Relaxed structures from a DFT study of C on Si's site near the interface of SiO2 on 4H-SiC(11-20)

They can include metastable forms and reference structures, such as a clean host or a free molecule. Learned potentials proposed many of the starting structures, and made any amorphous part.

A periodic cell (C81H4O57Si105), relaxed in r2SCAN:
247
Lattice="10.6618 0 0 0 10.0772 0 0.455 0.5969 26.1351" pbc="T T T"
C 8.081 2.108 0.54
Si 2.786 0.148 0.637
C 2.796 2.072 0.598
C 6.398 9.511 0.642
Si 8.099 0.204 0.736
Si 4.548 5.181 0.739
C 4.532 7.069 0.674
C 10.03 7.214 0.748
Si 6.324 7.613 0.675
Si 0.99 2.619 0.771
Si 6.306 2.715 0.784
C 0.908 4.518 0.798
C 6.313 4.587 0.836
Si 9.9 5.343 0.809
C 1.071 9.505 0.779
Si 1.158 7.658 0.901
Si 5.428 0.136 2.185
Si 0.106 0.158 2.244
Si 3.671 2.656 2.2
Si 8.997 2.718 2.155
C 7.25 7.095 2.235
Si 9.027 7.758 2.249
C 3.655 9.604 2.213
C 8.994 9.645 2.249
C 0.095 2.042 2.27
C 5.437 2.024 2.271
C 3.66 4.54 2.259
C 9.005 4.609 2.296
Si 1.887 5.147 2.311
Si 7.226 5.211 2.328
Si 3.698 7.7 2.266
C 1.96 7.018 2.388
C 8.111 2.072 3.737
C 6.337 9.599 3.745
Si 2.78 0.151 3.766
Si 8.108 0.177 3.78
C 2.77 2.043 3.755
Si 0.988 2.663 3.809
Si 6.327 2.665 3.798
C 0.992 4.544 3.844
C 6.325 4.555 3.831
Si 4.552 5.183 3.803
Si 9.886 5.196 3.841
C 4.589 7.083 3.792
C 9.894 7.097 3.804
Si 1.015 7.702 3.844
Si 6.359 7.715 3.782
C 1.007 9.592 3.784
Si 0.113 0.147 5.33
Si 5.444 0.146 5.303
C 0.105 2.039 5.342
C 5.439 2.039 5.327
Si 3.659 2.663 5.31
Si 8.993 2.672 5.311
C 3.66 4.553 5.339
C 7.232 7.082 5.326
Si 3.678 7.704 5.328
Si 9.004 7.709 5.342
C 3.667 9.593 5.31
C 8.994 9.601 5.321
C 8.994 4.56 5.377
Si 1.884 5.183 5.371
Si 7.217 5.186 5.357
C 1.899 7.078 5.37
C 2.768 2.04 6.849
C 8.103 2.041 6.849
C 6.333 9.59 6.848
Si 0.991 2.663 6.885
Si 6.324 2.661 6.867
C 0.991 4.551 6.913
C 6.326 4.55 6.881
Si 4.548 5.183 6.879
Si 9.882 5.182 6.928
C 4.564 7.078 6.862
C 9.894 7.076 6.884
Si 1.007 7.703 6.896
Si 6.341 7.702 6.861
C 1 9.593 6.871
Si 2.777 10.223 6.855
Si 8.11 10.221 6.863
C 5.425 2.032 8.397
C 10.764 2.043 8.428
Si 3.648 2.663 8.393
Si 8.987 2.657 8.4
C 3.643 4.552 8.413
Si 7.213 5.177 8.415
C 1.898 7.082 8.429
C 7.234 7.071 8.394
Si 3.675 7.703 8.397
Si 9.012 7.685 8.424
C 3.664 9.591 8.396
C 9.003 9.575 8.401
Si 5.442 10.216 8.391
Si 10.773 10.225 8.414
C 8.989 4.546 8.496
Si 1.869 5.187 8.455
C 2.756 2.042 9.924
C 8.085 2.001 9.899
Si 6.31 2.648 9.933
C 6.296 4.537 9.915
Si 4.529 5.184 9.945
C 4.577 7.077 9.918
Si 6.358 7.695 9.927
C 6.332 9.581 9.931
Si 2.773 10.227 9.936
Si 8.117 10.179 9.941
Si 0.984 2.673 9.982
C 0.989 4.559 10.024
C 9.918 7.053 9.962
Si 1.018 7.711 9.964
C 0.997 9.604 9.954
Si 9.879 5.168 10.095
Si 8.944 2.627 11.418
Si 7.173 5.156 11.433
C 7.281 7.051 11.445
Si 3.701 7.708 11.446
C 5.402 2.041 11.474
C 10.743 2.079 11.54
Si 3.635 2.679 11.45
C 3.631 4.56 11.492
C 1.93 7.115 11.489
Si 9.086 7.609 11.529
C 9.023 9.533 11.489
C 3.665 9.599 11.476
Si 5.428 10.229 11.461
Si 10.777 10.241 11.504
Si 1.867 5.234 11.564
C 8.889 4.484 11.673
C 8.02 1.959 12.884
C 6.297 4.535 12.942
C 4.66 7.029 12.908
Si 6.398 7.722 12.94
C 2.721 2.075 12.952
Si 6.301 2.656 13.009
Si 4.576 5.152 12.999
C 1.01 9.633 13.036
C 6.307 9.599 12.983
Si 8.077 10.188 12.975
Si 2.769 10.258 13.014
Si 1.002 2.8 13.092
C 10.069 6.996 13.133
Si 1.12 7.758 13.058
C 1.056 4.741 13.23
C 9.083 4.608 13.355
C 10.306 5.458 13.682
Si 9.011 2.793 14.118
Si 7.36 5.305 14.239
Si 3.904 7.704 14.409
C 10.702 2.078 14.548
Si 3.592 2.607 14.477
C 7.334 7.158 14.468
Si 9.075 7.778 14.525
C 3.76 9.546 14.492
C 9.003 9.612 14.471
Si 10.713 10.266 14.52
C 5.379 2.021 14.574
C 3.836 4.5 14.626
C 2.136 7.249 14.569
Si 5.489 10.209 14.581
Si 2.175 5.357 14.694
H 8.497 9.967 15.376
O 8.356 2.672 15.627
H 2.88 2.119 15.673
O 6.651 4.921 15.676
Si 10.404 5.643 15.658
O 4.82 7.244 15.723
O 6.254 9.438 15.824
O 3.142 9.517 15.838
O 10.887 2.535 15.943
O 5.53 2.656 15.894
O 9.848 7.161 15.865
Si 6.357 7.787 15.95
O 0.638 9.567 15.875
Si 5.181 4.277 15.95
O 1.252 5.155 16.036
Si 1.843 8.48 15.976
O 9.477 4.731 16.616
Si 9.521 3.11 16.684
O 1.734 7.658 17.348
O 4.641 4.675 17.409
O 6.989 7.428 17.401
O 9.321 2.637 18.18
Si 1.827 7.78 18.948
Si 7.238 8.057 18.884
O 8.688 8.788 18.915
Si 4.7 4.287 18.967
O 5.959 9.018 19.146
O 3.999 2.873 19.227
O 3.391 8.073 19.225
O 6.247 4.215 19.405
O 0.714 8.863 19.381
O 3.888 10.479 19.599
Si 9.331 2.281 19.753
O 1.532 6.426 19.793
O 9.856 0.796 19.924
O 3.93 5.371 19.866
Si 4.51 9.039 19.857
Si 9.901 9.282 19.884
O 7.264 7.002 20.1
Si 3.369 1.768 20.199
O 1.768 1.937 20.214
O 7.846 2.394 20.365
O 10.281 3.281 20.593
Si 6.941 3.663 20.758
Si 2.616 5.681 20.753
Si 1.066 2.979 21.237
O 1.918 4.351 21.326
O 7.809 4.851 21.398
O 4.673 8.668 21.423
O 9.726 8.76 21.393
Si 7.27 6.354 21.582
O 3.744 1.833 21.768
O 5.832 3.285 21.842
O 3.126 6.592 21.997
O 5.774 6.414 22.21
Si 4.489 7.385 22.394
O 8.276 7.042 22.634
Si 4.988 2.225 22.696
O 0.996 2.345 22.739
Si 9.021 8.457 22.8
O 5.861 0.925 23.019
O 7.928 9.566 23.195
O 4.417 7.898 23.921
Si 7.147 0.669 23.961
O 8.045 2.024 23.953
O 10.012 3.763 24.047
O 10.159 8.343 23.95
O 4.492 2.889 24.065
Si 0.838 3.138 24.144
O 2.198 4.032 24.344
O 7.572 4.562 24.45
Si 8.623 3.3 24.763
Si 3.603 3.668 25.142
Si 3.95 8.342 25.392
Si 10.294 8.984 25.419
O 6.443 10.483 25.422
Si 7.747 5.783 25.53
O 7.43 7.405 25.474
O 3.852 9.98 25.497
O 0.745 2.448 25.619
O 4.291 5.092 25.551
O 0.959 9.954 25.552
O 9.134 10.111 25.55
O 9.356 5.631 25.709
O 2.46 7.733 25.715
H 5.991 2.885 25.752
H 1.889 5.52 26.066

A periodic cell (C81H4O57Si105, charge +1, net moment 1 μB), relaxed in r2SCAN:
247
Lattice="10.6618 0 0 0 10.0772 0 0.455 0.5969 26.1351" pbc="T T T"
C 8.101 2.119 0.524
Si 2.801 0.162 0.618
C 2.818 2.084 0.588
C 6.415 9.525 0.611
Si 8.116 0.217 0.709
Si 4.568 5.193 0.717
C 4.549 7.082 0.658
C 10.047 7.226 0.739
Si 6.34 7.629 0.658
Si 1.014 2.638 0.765
Si 6.327 2.729 0.767
C 0.929 4.534 0.779
C 6.333 4.601 0.818
Si 9.918 5.357 0.786
C 1.084 9.518 0.756
Si 1.172 7.674 0.884
Si 9.018 2.734 2.135
Si 0.122 0.176 2.221
Si 5.445 0.155 2.158
Si 3.694 2.673 2.183
C 3.682 4.557 2.242
C 7.267 7.113 2.221
Si 3.716 7.717 2.246
Si 9.043 7.775 2.23
C 3.672 9.621 2.196
C 9.01 9.663 2.229
C 5.459 2.043 2.26
C 0.116 2.059 2.262
C 9.025 4.625 2.276
Si 1.909 5.166 2.286
Si 7.246 5.228 2.308
C 1.979 7.037 2.372
Si 2.799 0.17 3.745
C 2.792 2.063 3.743
C 8.132 2.092 3.726
C 6.354 9.62 3.726
Si 8.125 0.199 3.756
Si 1.01 2.683 3.791
Si 6.349 2.686 3.782
C 1.015 4.564 3.821
C 6.348 4.576 3.819
Si 4.576 5.203 3.781
Si 9.909 5.217 3.811
C 4.609 7.102 3.777
C 9.912 7.118 3.787
Si 1.033 7.722 3.82
Si 6.376 7.736 3.761
C 1.025 9.612 3.765
Si 0.131 0.17 5.304
Si 5.462 0.169 5.281
C 0.127 2.06 5.328
C 5.463 2.063 5.321
Si 3.684 2.685 5.29
Si 9.016 2.696 5.293
C 3.687 4.575 5.324
Si 1.912 5.205 5.336
Si 7.242 5.211 5.339
C 7.251 7.107 5.314
Si 3.698 7.726 5.305
Si 9.021 7.736 5.314
C 3.686 9.614 5.295
C 9.011 9.627 5.304
C 9.019 4.583 5.351
C 1.92 7.1 5.35
Si 2.797 0.168 6.834
Si 8.125 0.175 6.838
C 2.795 2.063 6.839
C 8.126 2.07 6.846
C 4.583 7.101 6.847
Si 6.357 7.729 6.84
C 6.349 9.618 6.836
Si 1.018 2.686 6.858
Si 6.348 2.688 6.855
C 1.024 4.574 6.878
C 6.357 4.577 6.88
Si 4.582 5.207 6.856
Si 9.912 5.212 6.881
C 9.912 7.107 6.861
Si 1.028 7.728 6.866
C 1.018 9.616 6.853
C 5.459 2.064 8.403
C 10.784 2.062 8.408
Si 3.681 2.683 8.375
Si 9.013 2.693 8.386
C 3.7 4.572 8.404
C 9.021 4.579 8.445
Si 1.923 5.206 8.397
Si 7.245 5.21 8.409
C 1.919 7.101 8.404
C 7.247 7.103 8.386
Si 3.694 7.724 8.374
Si 9.02 7.728 8.385
C 3.682 9.612 8.382
C 9.009 9.62 8.388
Si 5.458 10.245 8.375
Si 10.787 10.246 8.385
C 2.782 2.053 9.909
C 8.117 2.081 9.935
Si 1.014 2.679 9.939
Si 6.335 2.688 9.945
C 1.032 4.567 9.933
Si 4.576 5.205 9.947
C 4.588 7.096 9.909
C 9.922 7.1 9.926
Si 1.031 7.727 9.928
Si 6.362 7.724 9.912
C 1.009 9.616 9.934
C 6.341 9.617 9.926
Si 2.787 10.238 9.915
Si 8.116 10.248 9.917
C 6.379 4.575 9.97
Si 9.945 5.211 9.968
Si 3.648 2.678 11.439
C 7.28 7.097 11.448
Si 3.701 7.708 11.432
Si 9.04 7.728 11.441
C 5.426 2.063 11.489
C 10.766 2.06 11.511
Si 9.009 2.661 11.471
C 3.648 4.56 11.488
Si 1.865 5.208 11.471
Si 7.282 5.205 11.505
C 1.923 7.096 11.464
C 3.665 9.601 11.465
C 8.998 9.622 11.458
Si 5.43 10.248 11.457
Si 10.776 10.238 11.469
C 9.157 4.615 11.641
C 2.711 2.048 12.927
C 4.645 7.031 12.905
C 8.066 2.039 12.974
Si 6.307 2.678 13.039
C 0.837 4.648 13.016
C 6.362 4.559 13.008
C 9.94 4.86 12.955
Si 4.577 5.157 13.005
C 9.953 7.253 13.005
Si 1.092 7.731 13.014
Si 6.377 7.736 12.954
C 0.985 9.617 13.017
C 6.293 9.625 12.993
Si 2.755 10.228 13
Si 8.068 10.215 12.987
Si 0.979 2.689 13.061
C 9.179 4.647 14.255
Si 8.976 2.708 14.388
Si 7.307 5.296 14.426
Si 3.856 7.667 14.408
Si 3.55 2.59 14.458
C 2.068 7.194 14.533
C 7.258 7.15 14.498
Si 9.003 7.707 14.536
C 3.707 9.511 14.493
C 8.966 9.569 14.48
Si 10.686 10.197 14.525
C 5.34 2.029 14.571
C 10.7 2.018 14.599
C 3.699 4.494 14.578
Si 1.955 5.324 14.599
Si 5.438 10.208 14.592
H 8.466 9.931 15.387
H 2.84 2.077 15.643
O 4.761 7.232 15.735
O 6.499 4.937 15.798
Si 10.053 5.316 15.831
O 9.712 6.911 15.818
O 6.193 9.444 15.839
O 3.052 9.456 15.819
O 8.379 2.433 15.889
O 5.423 2.679 15.888
O 0.988 5.029 15.862
O 0.55 9.445 15.871
O 10.935 2.418 16.004
Si 5.008 4.289 15.986
Si 6.293 7.797 15.988
Si 1.775 8.387 15.979
Si 9.6 2.841 16.918
O 9.506 4.467 17.096
O 1.649 7.567 17.347
O 4.419 4.654 17.424
O 6.955 7.447 17.423
O 9.549 2.13 18.32
Si 7.177 8.089 18.92
Si 4.572 4.3 18.994
Si 1.73 7.781 18.952
O 8.612 8.852 18.954
O 5.866 9.016 19.127
O 3.298 8.076 19.192
O 3.934 2.866 19.277
O 0.624 8.903 19.33
O 6.139 4.279 19.364
O 3.797 10.47 19.591
O 1.418 6.461 19.84
Si 4.42 9.03 19.846
Si 9.292 2.122 19.921
O 3.797 5.381 19.883
Si 9.835 9.201 19.987
O 7.218 7.051 20.145
Si 3.304 1.749 20.234
O 1.703 1.934 20.244
O 7.75 2.419 20.241
O 9.708 0.664 20.411
O 10.188 3.212 20.698
Si 6.865 3.683 20.689
Si 2.497 5.696 20.792
Si 1.005 2.957 21.288
O 1.806 4.359 21.354
O 7.743 4.851 21.355
O 9.724 8.414 21.382
O 4.591 8.645 21.403
Si 7.188 6.341 21.603
O 3.709 1.782 21.795
O 5.767 3.271 21.772
O 3.026 6.601 22.03
O 5.668 6.365 22.169
Si 4.415 7.369 22.386
Si 4.983 2.203 22.676
O 8.127 6.999 22.739
O 1.004 2.305 22.779
Si 8.994 8.358 22.817
O 5.9 0.926 22.976
O 7.992 9.581 23.127
Si 7.189 0.664 23.917
O 8.074 2.028 23.929
O 4.414 7.901 23.907
O 10.037 3.777 24.047
O 10.141 8.285 23.963
O 4.52 2.878 24.054
Si 0.854 3.135 24.159
O 2.219 4.024 24.338
O 7.587 4.564 24.437
Si 8.641 3.306 24.744
Si 3.63 3.668 25.126
Si 3.962 8.354 25.378
Si 10.304 8.982 25.404
O 6.473 10.471 25.377
O 4.316 5.095 25.533
Si 7.765 5.796 25.506
O 7.448 7.42 25.465
O 0.971 9.956 25.529
O 3.871 9.993 25.482
O 9.151 10.117 25.526
O 0.757 2.453 25.632
H 6.01 2.883 25.742
O 9.374 5.649 25.688
O 2.475 7.743 25.705
H 1.909 5.529 26.043

A periodic cell (C81H4O57Si105, charge +1, net moment 1 μB), relaxed in r2SCAN:
247
Lattice="10.6618 0 0 0 10.0772 0 0.455 0.5969 26.1351" pbc="T T T"
C 8.096 2.119 0.523
Si 2.798 0.163 0.617
C 2.815 2.084 0.585
C 6.411 9.525 0.611
Si 8.113 0.218 0.71
Si 4.563 5.194 0.716
C 4.543 7.083 0.658
C 10.042 7.226 0.74
Si 6.335 7.628 0.658
Si 1.01 2.637 0.762
Si 6.323 2.729 0.767
C 0.924 4.534 0.778
C 6.328 4.601 0.817
Si 9.913 5.357 0.784
C 1.079 9.519 0.754
Si 1.167 7.673 0.885
Si 9.013 2.734 2.135
Si 0.118 0.176 2.223
Si 5.441 0.155 2.159
Si 3.689 2.673 2.182
C 3.677 4.557 2.241
C 7.262 7.112 2.221
Si 3.712 7.717 2.247
Si 9.039 7.775 2.231
C 3.667 9.621 2.195
C 9.006 9.663 2.23
C 5.455 2.043 2.259
C 0.112 2.059 2.26
C 9.02 4.625 2.274
Si 1.903 5.166 2.285
Si 7.241 5.228 2.307
C 1.975 7.037 2.371
Si 2.795 0.171 3.746
C 2.788 2.063 3.742
C 8.128 2.092 3.725
C 6.35 9.619 3.726
Si 8.121 0.199 3.759
Si 1.006 2.683 3.791
Si 6.345 2.686 3.782
C 1.01 4.564 3.821
C 6.343 4.576 3.818
Si 4.571 5.203 3.781
Si 9.904 5.217 3.81
C 4.604 7.103 3.776
C 9.908 7.118 3.785
Si 1.03 7.722 3.822
Si 6.373 7.735 3.763
C 1.021 9.612 3.764
Si 0.128 0.17 5.307
Si 5.459 0.169 5.285
C 0.123 2.061 5.328
C 5.458 2.062 5.321
Si 3.68 2.686 5.291
Si 9.012 2.696 5.295
C 3.683 4.575 5.324
C 9.014 4.582 5.348
Si 1.907 5.205 5.338
Si 7.238 5.211 5.338
C 1.916 7.1 5.349
C 7.247 7.107 5.313
Si 3.694 7.726 5.307
Si 9.018 7.736 5.316
C 3.683 9.615 5.295
C 9.008 9.627 5.304
Si 2.795 0.168 6.837
Si 8.123 0.175 6.843
C 2.792 2.063 6.839
C 8.122 2.069 6.848
C 4.581 7.102 6.846
Si 6.355 7.729 6.843
C 6.347 9.617 6.836
Si 1.014 2.687 6.861
Si 6.346 2.689 6.856
C 1.02 4.575 6.879
C 6.351 4.577 6.878
Si 4.577 5.208 6.857
Si 9.907 5.212 6.88
C 9.909 7.108 6.858
Si 1.025 7.728 6.868
C 1.016 9.616 6.852
C 5.457 2.063 8.403
C 10.781 2.063 8.408
Si 3.678 2.685 8.376
Si 9.01 2.692 8.392
C 3.694 4.573 8.403
C 9.017 4.578 8.436
Si 1.916 5.207 8.405
Si 7.244 5.21 8.406
C 1.917 7.102 8.401
C 7.246 7.104 8.386
Si 3.692 7.724 8.376
Si 9.021 7.73 8.388
C 3.683 9.612 8.383
C 9.009 9.621 8.389
Si 5.458 10.245 8.379
Si 10.786 10.248 8.389
C 2.777 2.054 9.906
C 8.124 2.079 9.95
Si 1.004 2.685 9.945
Si 6.344 2.688 9.94
C 1.026 4.569 9.941
Si 4.578 5.205 9.943
C 4.588 7.097 9.909
C 9.925 7.102 9.916
Si 1.029 7.73 9.927
Si 6.362 7.725 9.916
C 1.009 9.619 9.932
C 6.344 9.618 9.928
Si 2.784 10.24 9.917
Si 8.127 10.241 9.933
C 6.374 4.574 9.964
Si 9.93 5.216 9.967
Si 3.643 2.68 11.432
C 7.273 7.097 11.446
Si 3.695 7.71 11.431
C 5.421 2.059 11.485
C 10.763 2.062 11.515
Si 9.016 2.721 11.483
C 3.657 4.56 11.483
Si 1.873 5.214 11.482
Si 7.292 5.211 11.491
C 1.925 7.099 11.455
Si 9.056 7.678 11.463
C 3.666 9.602 11.466
C 9.011 9.583 11.468
Si 5.431 10.243 11.459
Si 10.774 10.239 11.476
C 9.132 4.644 11.617
C 2.698 2.044 12.92
C 4.644 7.035 12.906
C 8.066 2.027 12.987
Si 6.322 2.682 13.004
C 6.365 4.553 13.013
C 0.886 4.676 13.033
Si 4.586 5.158 12.998
C 9.94 5.226 12.97
C 9.952 6.902 12.988
Si 1.054 7.686 13.006
Si 6.382 7.728 12.953
C 0.975 9.578 13.011
C 6.303 9.62 12.991
Si 2.738 10.222 12.993
Si 8.088 10.205 12.986
Si 0.962 2.749 13.059
C 9.162 4.672 14.286
Si 3.522 2.609 14.435
Si 8.994 2.769 14.373
Si 7.326 5.29 14.442
Si 3.862 7.663 14.413
C 8.998 9.5 14.44
C 7.258 7.14 14.495
C 2.075 7.211 14.536
Si 9.033 7.635 14.488
C 3.706 9.53 14.501
Si 10.689 10.195 14.512
C 5.339 2.016 14.605
C 10.701 2.013 14.58
C 3.706 4.497 14.577
Si 1.948 5.335 14.582
Si 5.473 10.188 14.588
H 8.503 9.82 15.366
H 2.86 2.086 15.646
O 4.768 7.234 15.74
O 6.489 4.929 15.809
Si 10.041 5.32 15.845
O 9.722 6.925 15.834
O 6.207 9.434 15.845
O 3.066 9.47 15.813
O 8.395 2.442 15.876
O 5.471 2.673 15.852
O 0.985 5.05 15.852
O 0.565 9.475 15.874
O 0.281 2.426 15.982
Si 4.996 4.306 15.974
Si 6.311 7.784 15.985
Si 1.773 8.403 15.976
Si 9.612 2.837 16.906
O 9.534 4.46 17.126
O 1.662 7.589 17.348
O 4.4 4.612 17.418
O 6.956 7.433 17.427
O 9.562 2.106 18.303
Si 7.178 8.081 18.921
Si 4.566 4.289 18.996
Si 1.73 7.786 18.954
O 8.613 8.844 18.957
O 5.867 9.009 19.125
O 3.299 8.069 19.207
O 3.939 2.854 19.289
O 0.625 8.907 19.337
O 6.133 4.285 19.359
O 3.799 10.462 19.6
O 1.411 6.462 19.835
Si 9.294 2.116 19.9
O 3.786 5.376 19.871
Si 4.425 9.022 19.851
Si 9.833 9.2 19.988
Si 3.302 1.739 20.244
O 1.701 1.927 20.247
O 7.751 2.422 20.213
O 7.214 7.046 20.15
O 9.698 0.662 20.413
O 10.185 3.209 20.683
Si 6.866 3.68 20.676
Si 2.49 5.695 20.784
Si 0.998 2.956 21.282
O 1.799 4.358 21.348
O 7.739 4.843 21.355
O 9.722 8.412 21.384
O 4.602 8.639 21.408
Si 7.185 6.333 21.605
O 3.702 1.774 21.806
O 5.768 3.257 21.757
O 3.026 6.597 22.023
O 5.666 6.354 22.174
Si 4.415 7.361 22.386
Si 4.983 2.202 22.675
O 8.125 6.993 22.741
O 0.994 2.307 22.775
Si 8.991 8.354 22.817
O 5.897 0.924 22.98
O 7.988 9.576 23.131
Si 7.187 0.662 23.918
O 8.072 2.026 23.929
O 4.408 7.893 23.908
O 4.524 2.888 24.05
O 10.032 3.78 24.047
O 10.137 8.283 23.964
Si 0.849 3.136 24.155
O 2.216 4.023 24.334
O 7.581 4.562 24.437
Si 8.637 3.306 24.743
Si 3.628 3.669 25.122
Si 3.957 8.353 25.376
Si 10.299 8.98 25.404
O 6.47 10.472 25.379
O 4.309 5.097 25.532
Si 7.76 5.796 25.504
O 7.443 7.421 25.465
O 0.965 9.957 25.531
O 3.866 9.992 25.481
O 9.147 10.117 25.527
O 0.753 2.454 25.629
H 6.007 2.881 25.742
O 9.368 5.65 25.686
O 2.468 7.744 25.704
H 1.904 5.53 26.042

A periodic cell (C81H4O57Si105, charge +2), relaxed in r2SCAN:
247
Lattice="10.6618 0 0 0 10.0772 0 0.455 0.5969 26.1351" pbc="T T T"
C 8.091 2.125 0.523
Si 2.797 0.174 0.61
C 2.81 2.092 0.582
C 6.404 9.529 0.604
Si 8.112 0.227 0.709
Si 4.556 5.199 0.709
C 4.537 7.088 0.656
C 10.036 7.23 0.741
Si 6.33 7.63 0.654
C 1.072 9.525 0.748
Si 1.005 2.641 0.752
Si 6.317 2.735 0.761
C 0.917 4.539 0.776
C 6.321 4.606 0.813
Si 9.905 5.359 0.78
Si 1.161 7.669 0.886
Si 9.007 2.736 2.132
Si 0.112 0.179 2.229
Si 5.44 0.162 2.157
Si 3.683 2.679 2.177
C 3.672 4.562 2.241
C 7.258 7.116 2.22
Si 3.711 7.721 2.243
Si 9.034 7.777 2.233
C 3.662 9.625 2.192
C 9.002 9.666 2.231
C 5.45 2.048 2.258
C 0.108 2.062 2.257
C 9.014 4.627 2.273
Si 1.896 5.169 2.281
Si 7.233 5.231 2.301
C 1.973 7.042 2.373
Si 2.797 0.175 3.748
C 2.786 2.066 3.743
C 8.124 2.094 3.726
C 6.347 9.622 3.724
Si 8.118 0.202 3.762
Si 1.004 2.686 3.789
Si 6.34 2.69 3.78
C 1.006 4.567 3.821
C 6.339 4.578 3.818
Si 4.565 5.207 3.778
Si 9.898 5.219 3.808
C 4.601 7.105 3.775
C 9.906 7.119 3.785
Si 1.028 7.724 3.826
Si 6.37 7.737 3.764
C 1.02 9.614 3.763
Si 0.127 0.173 5.312
Si 5.458 0.172 5.288
C 0.121 2.062 5.328
C 5.457 2.063 5.321
Si 3.678 2.689 5.291
Si 9.01 2.699 5.294
C 3.681 4.577 5.325
C 9.012 4.583 5.349
Si 1.906 5.208 5.338
Si 7.235 5.214 5.337
C 7.246 7.108 5.312
Si 3.695 7.728 5.31
Si 9.018 7.737 5.32
C 3.683 9.616 5.295
C 9.008 9.628 5.303
C 1.916 7.102 5.351
Si 2.796 0.169 6.841
Si 8.123 0.176 6.849
C 2.792 2.063 6.84
C 8.122 2.069 6.849
C 4.583 7.102 6.846
Si 6.356 7.73 6.847
C 6.349 9.617 6.836
Si 1.015 2.689 6.861
Si 6.347 2.691 6.856
C 1.02 4.575 6.88
C 6.352 4.577 6.879
Si 4.577 5.21 6.857
Si 9.907 5.214 6.88
C 9.91 7.108 6.858
Si 1.026 7.728 6.872
C 1.018 9.617 6.852
C 5.458 2.062 8.404
C 10.783 2.062 8.408
Si 3.68 2.687 8.377
Si 9.012 2.694 8.392
C 3.696 4.573 8.405
C 9.018 4.578 8.437
Si 1.918 5.209 8.406
Si 7.246 5.212 8.407
C 1.92 7.102 8.402
C 7.249 7.104 8.386
Si 3.695 7.724 8.381
Si 9.023 7.73 8.392
C 3.686 9.612 8.383
C 9.012 9.62 8.389
Si 5.46 10.246 8.384
Si 10.788 10.249 8.393
C 2.78 2.054 9.907
Si 1.008 2.686 9.944
Si 6.348 2.69 9.941
C 1.029 4.569 9.942
Si 4.582 5.207 9.944
C 4.591 7.097 9.91
C 9.929 7.102 9.917
Si 1.033 7.73 9.931
Si 6.367 7.725 9.92
C 1.013 9.618 9.932
C 6.349 9.617 9.928
Si 2.788 10.239 9.922
Si 8.13 10.241 9.938
C 8.127 2.078 9.95
C 6.378 4.573 9.966
Si 9.933 5.218 9.969
Si 3.648 2.681 11.433
C 7.278 7.097 11.447
Si 3.7 7.709 11.436
C 5.425 2.058 11.487
C 10.768 2.062 11.515
Si 9.02 2.723 11.483
C 3.662 4.559 11.485
Si 1.879 5.215 11.484
Si 7.297 5.212 11.493
C 1.93 7.098 11.456
Si 9.061 7.678 11.467
C 3.671 9.601 11.468
C 9.016 9.583 11.468
Si 5.436 10.243 11.463
Si 10.778 10.239 11.479
C 9.136 4.643 11.618
C 2.703 2.042 12.924
C 4.649 7.035 12.909
C 8.073 2.026 12.989
Si 6.328 2.683 13.006
C 6.372 4.552 13.014
C 0.89 4.676 13.034
Si 4.593 5.157 13.003
C 9.948 5.228 12.972
C 9.958 6.902 12.99
Si 1.06 7.685 13.011
Si 6.389 7.728 12.958
C 0.98 9.577 13.011
C 6.308 9.619 12.993
Si 2.744 10.221 12.997
Si 8.094 10.205 12.99
Si 0.967 2.751 13.056
C 9.171 4.673 14.286
Si 3.528 2.608 14.441
Si 9 2.774 14.375
Si 7.334 5.29 14.446
Si 3.87 7.659 14.42
C 9.004 9.501 14.443
C 7.265 7.142 14.499
C 2.081 7.212 14.539
Si 9.041 7.634 14.494
C 3.71 9.529 14.507
Si 10.7 10.193 14.515
C 5.343 2.014 14.61
C 10.709 2.011 14.585
C 3.713 4.495 14.579
Si 1.958 5.334 14.588
Si 5.482 10.187 14.595
H 8.511 9.824 15.37
H 2.863 2.083 15.65
O 4.775 7.232 15.744
O 6.497 4.93 15.809
O 9.732 6.925 15.835
O 6.216 9.432 15.848
O 3.074 9.472 15.814
O 8.404 2.44 15.875
O 5.484 2.674 15.852
O 0.993 5.046 15.854
Si 10.05 5.32 15.851
O 0.574 9.476 15.876
O 0.287 2.422 15.977
Si 5.004 4.305 15.982
Si 6.318 7.783 15.995
Si 1.779 8.403 15.986
Si 9.618 2.835 16.911
O 9.541 4.457 17.127
O 4.403 4.614 17.42
O 6.964 7.428 17.433
O 1.667 7.587 17.352
O 9.576 2.097 18.302
Si 7.18 8.082 18.927
Si 4.566 4.289 19
Si 1.732 7.787 18.961
O 8.615 8.845 18.958
O 5.867 9.009 19.121
O 3.301 8.065 19.21
O 3.951 2.848 19.285
O 0.627 8.91 19.337
O 6.133 4.297 19.362
O 3.795 10.458 19.608
O 1.407 6.465 19.841
Si 9.295 2.115 19.899
O 3.778 5.369 19.874
Si 4.427 9.02 19.852
Si 9.834 9.201 19.988
Si 3.301 1.741 20.24
O 1.702 1.936 20.239
O 7.751 2.425 20.199
O 7.215 7.053 20.161
O 9.696 0.662 20.419
O 10.182 3.211 20.681
Si 6.87 3.682 20.672
Si 2.485 5.695 20.789
Si 0.996 2.958 21.277
O 1.793 4.361 21.36
O 7.744 4.842 21.358
O 9.721 8.411 21.385
O 4.611 8.634 21.408
Si 7.187 6.33 21.61
O 3.695 1.785 21.805
O 5.777 3.252 21.757
O 3.027 6.595 22.027
O 5.669 6.348 22.185
Si 4.418 7.357 22.383
Si 4.979 2.205 22.668
O 0.988 2.305 22.772
O 8.127 6.989 22.75
Si 8.989 8.351 22.814
O 5.885 0.92 22.982
O 7.987 9.571 23.14
Si 7.179 0.661 23.908
O 8.066 2.023 23.931
O 4.407 7.895 23.908
O 4.527 2.892 24.049
O 10.027 3.785 24.048
O 10.137 8.284 23.965
Si 0.843 3.137 24.146
O 2.209 4.026 24.335
O 7.572 4.562 24.436
Si 8.631 3.308 24.732
Si 3.624 3.675 25.11
Si 3.952 8.358 25.368
Si 10.29 8.977 25.402
O 6.469 10.476 25.381
O 4.301 5.103 25.53
Si 7.753 5.801 25.494
O 7.438 7.426 25.464
O 0.961 9.965 25.544
O 3.859 9.998 25.479
O 9.153 10.123 25.533
O 0.747 2.455 25.625
H 6.002 2.879 25.738
O 9.361 5.657 25.684
O 2.461 7.753 25.704
H 1.895 5.534 26.038
